First-principles data

c-CH₂CHCHCHCHCH/Ni(111); rev-vdW-DF2; minimum bond length from adsorbed-species carbon to surface nickel 1.98 angstrom; max. C-C bond length (adsorbate) 1.51 angstrom